Simulation summary

## MFM capacitor of tetragonal (P4mm) KNbO₃ (001) with its VN(001) top and bottom electrodes shorted, 17 cation planes thick, ending in NbO2, rock-salt VN strained to fit the film, abrupt single-domain model
r²SCAN+rVV10 results
remark: not checked against measurements
out-of-plane strain in the film's middle (relative to the bulk at the same in-plane lattice): -0.2 %
mean out-of-plane polar cation-anion offset in the bulk: 0.14 Å

## shorted GaN thin-film capacitor (wurtzite structure, (0001) orientation) with MoN(0001) electrodes terminated by nitrogen, 8 cation layers thick, NiAs-type MoN strained to match the film, abrupt interfaces, single domain
r²SCAN+rVV10 results
remark: not checked against measurements; an electrode reconstructed
out-of-plane strain in the film's middle (relative to the bulk at the same in-plane lattice): 0.2 %

## short-circuited SrMoO₃/KNbO₃/SrMoO₃ (001) capacitor with a tetragonal P4mm film and SrO-terminated electrodes, 17-cation-layer film, NbO₂ termination, SrMoO₃ (cubic perovskite) strained to the film lattice, abrupt monodomain model
r²SCAN+rVV10 results
remark: not checked against measurements
out-of-plane strain in the film's middle (relative to the bulk at the same in-plane lattice): -1.0 %
mean out-of-plane polar cation-anion offset in the bulk: 0.14 Å

## shorted MIM structure with nickel-terminated NiAl(001) plates and a (001)-oriented P4mm PbTiO₃ insulator, film: 17 cation layers, termination: TiO₂, electrodes: NiAl (CsCl prototype) strained to the film, model: abrupt single-domain
r²SCAN+rVV10 results
remark: not checked against measurements
out-of-plane strain in the film's middle (relative to the bulk at the same in-plane lattice): -2.3 %
mean out-of-plane polar cation-anion offset in the bulk: 0.41 Å

## short-circuited Pt(001)/BaTiO₃(001)/Pt(001) capacitor with a tetragonal P4mm film, single-domain TiO₂-terminated slab at -1% biaxial misfit strain, 17 cation layers thick, fcc Pt constrained to the slab's in-plane lattice, abrupt contacts
r²SCAN+rVV10 results
remark: not checked against measurements
out-of-plane strain in the film's middle (relative to the bulk at the same in-plane lattice): -0.5 %
mean out-of-plane polar cation-anion offset in the bulk: 0.17 Å

## a shorted capacitor of wurtzite Zn0.67Mg0.33O (0001) between N-ended TiN(111) electrodes, 8 cation planes thick, ordered alloy with zigzag chains of the rarer cation, rock-salt TiN strained to fit the film, abrupt single-domain model
r²SCAN+rVV10 results
remark: not checked against measurements; the electrode is strained by up to 6.1%; an electrode reconstructed
out-of-plane strain in the film's middle (relative to the bulk at the same in-plane lattice): 0.3 %

## short-circuited Au(001)/BaTiO₃(001)/Au(001) capacitor with a tetragonal P4mm film, film: 16 cation layers, terminations: TiO₂ (bottom) and BaO (top), electrodes: fcc Au strained to the film, model: abrupt single-domain, polarization: up, spontaneously reversed from down
r²SCAN+rVV10 results
remark: not checked against measurements
out-of-plane strain in the film's middle (relative to the bulk at the same in-plane lattice): -0.1 %
mean out-of-plane polar cation-anion offset in the bulk: 0.14 Å

## shorted MIM structure with rhodium-terminated RhAl(001) plates and a (001)-oriented P4mm KNbO₃ insulator, film: 17 cation layers, termination: NbO₂, electrodes: RhAl (CsCl prototype) strained to the film, model: abrupt single-domain
r²SCAN+rVV10 results
remark: not checked against measurements; the electrode is strained by up to 5.6%
out-of-plane strain in the film's middle (relative to the bulk at the same in-plane lattice): -0.5 %